Calculations on the Σ11 (995)/(-3 -3 13)[1-10] asymmetric tilt grain boundary in diamond-cubic Si with DFT-r2SCAN yield a smallest Si-Si interatomic spacing of 2.29 Å.